Calculated properties

| compound | symmetry | case | functional | CBM effective mass [m_e] |
|---|---|---|---|---|
| Ba3Ga2O6 | I4/mmm | at 5 GPa | DFT (PBEsol) | 0.37 |